Relaxed structures from a DFT study of the reaction Al(CH3)3(g) → Al(CH3)2* + CH3* (dissociative adsorption; Al(CH3)2 goes to the P atom and CH3 to the In atom) at two top atoms that face each other across a trough (bare In and bare P) on clean InP(110)

They can include metastable forms, forms that only their symmetry keeps from distorting, and reference structures, such as a clean host or a free molecule. Many lattices were held, and may come from another functional. Learned potentials proposed many of the starting structures, and made any amorphous part.

A slab (1 Al, 3 C, 21 H, 30 In and 30 P atoms), relaxed in r2SCAN+rVV10 with the first 24 atoms held:
85
Lattice="12.4857 0 0 0 11.7716 0 0 0 27.5" pbc="T T F"
H 0 1.01 6
H 4.162 1.01 6
H 8.324 1.01 6
H 0 6.896 6
H 4.162 6.896 6
H 8.324 6.896 6
H 2.081 3.589 6.261
H 6.243 3.589 6.261
H 10.405 3.589 6.261
H 2.081 9.475 6.261
H 6.243 9.475 6.261
H 10.405 9.475 6.261
In 0 0 7.429
In 4.162 0 7.429
In 8.324 0 7.429
P 2.081 4.414 7.429
P 6.243 4.414 7.429
P 10.405 4.414 7.429
In 0 5.886 7.429
In 4.162 5.886 7.429
In 8.324 5.886 7.429
P 2.081 10.3 7.429
P 6.243 10.3 7.429
P 10.405 10.3 7.429
P 4.163 1.393 9.531
P 8.326 1.388 9.534
P 12.483 1.392 9.529
In 2.08 2.866 9.48
In 6.247 2.867 9.484
In 10.402 2.87 9.485
P 0.001 7.276 9.534
P 4.163 7.271 9.532
P 8.324 7.274 9.537
In 2.085 8.747 9.477
In 6.243 8.747 9.475
In 10.405 8.75 9.481
P 2.081 4.301 11.59
P 6.246 4.298 11.606
P 10.4 4.31 11.598
In 0.001 5.782 11.58
In 4.166 5.778 11.579
In 8.319 5.793 11.592
P 2.086 10.202 11.588
P 6.25 10.186 11.596
P 10.401 10.187 11.601
In 4.179 11.677 11.575
In 8.324 11.683 11.588
In 12.478 11.672 11.57
P 12.481 1.417 13.633
P 4.16 1.412 13.651
P 8.32 1.414 13.666
P 0 7.244 13.67
P 4.171 7.235 13.657
P 8.326 7.277 13.686
In 2.089 8.698 13.677
In 6.227 8.735 13.736
In 10.42 8.738 13.745
In 2.079 2.903 13.765
In 6.237 2.902 13.79
In 10.404 2.902 13.769
In 4.241 11.332 15.326
In 8.319 11.292 15.31
In 12.378 11.348 15.313
In 8.326 5.394 15.369
In 0.009 5.449 15.481
In 4.166 5.478 15.519
P 2.061 10.157 15.832
P 2.083 4.114 15.976
P 10.403 4.148 16.003
P 6.252 4.154 16.021
P 6.256 10.023 15.977
P 10.38 10.027 15.986
H 3.015 7.151 16.416
H 0.095 7.648 16.554
H 4.507 7.868 17.168
C 3.531 7.415 17.35
C 0.395 7.531 17.608
H 0.702 6.496 17.823
Al 2.029 8.676 17.85
H 3.566 6.575 18.05
H 11.993 7.753 18.206
C 2.196 9.851 19.407
H 3.121 10.438 19.387
H 1.364 10.561 19.477
H 2.203 9.276 20.341

A slab (1 Al, 3 C, 21 H, 30 In and 30 P atoms), relaxed in r2SCAN+rVV10 with the first 24 atoms held:
85
Lattice="12.4857 0 0 0 11.7716 0 0 0 27.5" pbc="T T F"
H 0 1.01 6
H 4.162 1.01 6
H 8.324 1.01 6
H 0 6.896 6
H 4.162 6.896 6
H 8.324 6.896 6
H 2.081 3.589 6.261
H 6.243 3.589 6.261
H 10.405 3.589 6.261
H 2.081 9.475 6.261
H 6.243 9.475 6.261
H 10.405 9.475 6.261
In 0 0 7.429
In 4.162 0 7.429
In 8.324 0 7.429
P 2.081 4.414 7.429
P 6.243 4.414 7.429
P 10.405 4.414 7.429
In 0 5.886 7.429
In 4.162 5.886 7.429
In 8.324 5.886 7.429
P 2.081 10.3 7.429
P 6.243 10.3 7.429
P 10.405 10.3 7.429
P 4.164 1.394 9.53
P 8.324 1.389 9.533
P 12.482 1.394 9.53
In 2.079 2.866 9.481
In 6.246 2.867 9.483
In 10.401 2.87 9.485
P 0.002 7.276 9.531
P 4.164 7.273 9.533
P 8.326 7.275 9.537
In 2.084 8.748 9.476
In 6.244 8.748 9.477
In 10.407 8.751 9.482
P 2.08 4.299 11.594
P 6.248 4.3 11.604
P 10.4 4.306 11.601
In 4.165 5.775 11.577
In 8.322 5.794 11.593
In 12.484 5.779 11.573
P 2.086 10.206 11.583
P 6.252 10.191 11.596
P 10.404 10.193 11.599
In 4.178 11.68 11.575
In 8.327 11.686 11.589
In 12.481 11.679 11.575
P 0.001 1.418 13.648
P 4.166 1.418 13.649
P 8.328 1.414 13.67
P 12.482 7.249 13.651
P 4.169 7.251 13.65
P 8.327 7.279 13.685
In 2.081 8.704 13.674
In 6.234 8.742 13.737
In 10.419 8.743 13.74
In 2.083 2.907 13.775
In 6.245 2.901 13.785
In 10.41 2.905 13.778
In 4.255 11.336 15.321
In 8.324 11.291 15.315
In 12.391 11.339 15.324
In 8.328 5.397 15.369
In 0.007 5.479 15.484
In 4.169 5.477 15.478
P 2.08 10.155 15.823
P 2.087 4.146 15.978
P 6.249 4.159 16.012
P 10.409 4.16 16.007
P 6.262 10.021 15.983
P 10.387 10.022 15.985
H 0.156 7.666 16.477
H 4.017 7.67 16.474
C 0.458 7.495 17.521
C 3.709 7.493 17.515
H 0.78 6.458 17.699
H 3.383 6.456 17.685
Al 2.085 8.644 17.824
H 4.587 7.684 18.138
H 12.064 7.693 18.138
C 2.09 9.859 19.364
H 1.209 10.51 19.381
H 2.973 10.507 19.377
H 2.091 9.303 20.31

A slab (1 Al, 3 C, 21 H, 30 In and 30 P atoms), relaxed in r2SCAN+rVV10 with the first 24 atoms held:
85
Lattice="12.4857 0 0 0 11.7716 0 0 0 27.5" pbc="T T F"
H 0 1.01 6
H 4.162 1.01 6
H 8.324 1.01 6
H 0 6.896 6
H 4.162 6.896 6
H 8.324 6.896 6
H 2.081 3.589 6.261
H 6.243 3.589 6.261
H 10.405 3.589 6.261
H 2.081 9.475 6.261
H 6.243 9.475 6.261
H 10.405 9.475 6.261
In 0 0 7.429
In 4.162 0 7.429
In 8.324 0 7.429
P 2.081 4.414 7.429
P 6.243 4.414 7.429
P 10.405 4.414 7.429
In 0 5.886 7.429
In 4.162 5.886 7.429
In 8.324 5.886 7.429
P 2.081 10.3 7.429
P 6.243 10.3 7.429
P 10.405 10.3 7.429
P 4.164 1.392 9.53
P 8.323 1.39 9.532
P 12.483 1.393 9.531
In 2.08 2.865 9.481
In 6.245 2.868 9.483
In 10.401 2.869 9.486
P 0 7.273 9.53
P 4.162 7.271 9.536
P 8.326 7.273 9.537
In 2.081 8.746 9.475
In 6.243 8.746 9.477
In 10.406 8.75 9.48
P 2.079 4.294 11.596
P 6.246 4.301 11.603
P 10.4 4.302 11.604
In -0.001 5.776 11.571
In 4.161 5.774 11.582
In 8.323 5.79 11.592
P 2.083 10.204 11.585
P 6.251 10.185 11.597
P 10.4 10.193 11.597
In 4.178 11.674 11.572
In 8.323 11.686 11.587
In 12.478 11.679 11.576
P 4.168 1.407 13.645
P 12.473 7.237 13.647
P 0 1.41 13.655
P 8.33 1.414 13.668
P 4.161 7.248 13.665
P 8.323 7.275 13.685
In 2.069 8.699 13.671
In 6.231 8.736 13.739
In 10.419 8.736 13.732
In 2.084 2.896 13.776
In 6.243 2.895 13.779
In 10.413 2.906 13.786
In 4.264 11.33 15.32
In 8.323 11.291 15.31
In 12.393 11.328 15.329
In 8.319 5.393 15.371
In 4.152 5.452 15.471
In 12.48 5.483 15.506
P 2.088 10.151 15.829
P 2.078 4.123 15.976
P 6.241 4.152 16.008
P 10.398 4.158 16.018
P 6.268 10.016 15.985
P 10.382 10.017 15.978
H 1.138 7.145 16.415
H 4.042 7.643 16.542
H 12.128 7.864 17.161
C 0.617 7.408 17.346
C 3.755 7.538 17.601
H 3.464 6.501 17.833
Al 2.116 8.671 17.847
H 0.577 6.567 18.045
H 4.646 7.779 18.185
C 1.926 9.854 19.395
H 0.994 10.43 19.357
H 2.748 10.575 19.468
H 1.914 9.289 20.335

A slab (1 Al, 3 C, 21 H, 30 In and 30 P atoms), relaxed in r2SCAN+rVV10 with the first 24 atoms held:
85
Lattice="12.4857 0 0 0 11.7716 0 0 0 27.5" pbc="T T F"
H 0 1.01 6
H 4.162 1.01 6
H 8.324 1.01 6
H 0 6.896 6
H 4.162 6.896 6
H 8.324 6.896 6
H 2.081 3.589 6.261
H 6.243 3.589 6.261
H 10.405 3.589 6.261
H 2.081 9.475 6.261
H 6.243 9.475 6.261
H 10.405 9.475 6.261
In 0 0 7.429
In 4.162 0 7.429
In 8.324 0 7.429
P 2.081 4.414 7.429
P 6.243 4.414 7.429
P 10.405 4.414 7.429
In 0 5.886 7.429
In 4.162 5.886 7.429
In 8.324 5.886 7.429
P 2.081 10.3 7.429
P 6.243 10.3 7.429
P 10.405 10.3 7.429
P 4.163 1.394 9.53
P 8.325 1.39 9.533
P 12.483 1.393 9.529
In 2.08 2.867 9.482
In 6.246 2.867 9.483
In 10.402 2.87 9.485
P 0.001 7.275 9.534
P 4.163 7.272 9.532
P 8.324 7.274 9.537
In 2.084 8.747 9.477
In 6.242 8.749 9.477
In 10.406 8.749 9.481
P 2.08 4.299 11.595
P 6.247 4.298 11.604
P 10.4 4.309 11.6
In 0.001 5.781 11.58
In 4.166 5.777 11.576
In 8.319 5.792 11.591
P 2.085 10.203 11.587
P 6.25 10.192 11.595
P 10.4 10.19 11.599
In 4.176 11.682 11.577
In 8.324 11.686 11.588
In 12.478 11.674 11.571
P 12.481 1.413 13.639
P 4.161 1.416 13.654
P 8.321 1.416 13.668
P 4.174 7.238 13.652
P -0.001 7.251 13.666
P 8.324 7.277 13.684
In 2.092 8.7 13.676
In 6.228 8.738 13.733
In 10.416 8.739 13.74
In 2.076 2.904 13.778
In 6.238 2.905 13.79
In 10.407 2.902 13.773
In 4.248 11.334 15.327
In 8.32 11.294 15.311
In 12.376 11.339 15.315
In 8.327 5.397 15.371
In 0.01 5.459 15.477
In 4.17 5.488 15.517
P 2.068 10.16 15.829
P 2.083 4.129 15.979
P 6.252 4.159 16.021
P 10.407 4.156 16.004
P 6.26 10.022 15.977
P 10.377 10.021 15.984
H 2.991 7.129 16.428
H 0.126 7.657 16.553
H 4.503 7.865 17.133
C 3.534 7.407 17.342
C 0.404 7.569 17.617
H 0.675 6.532 17.867
Al 2.052 8.688 17.851
H 3.587 6.58 18.055
H 11.994 7.832 18.186
C 2.265 9.862 19.404
H 3.201 10.43 19.37
H 1.448 10.587 19.492
H 2.277 9.282 20.334
